First-principles data

1. OH-terminated α-cristobalite SiO₂(101) with 4.9 single Si-OH groups per nm², band of the C-C stretch of CH bonded to two C and Hf (the lower in wavenumber of 2 such; one mode per cell) at the reacting site before the step O-Hf(C5H5)(OH)2* + H2O → O-Hf(OH)3* + CpH (earlier: HfCp(NMe2)3 binds at O-H and loses NMe2 as HNMe2, then H2O replaces the grafted group's NMe2 with OH, releasing HNMe2 (twice)), cell covering 1.6 square nanometres: DFT-PBEsol (remark: not checked against measurements; rough, from few k-points) IIR per cell (in-plane, x + y) 0.0 km/mol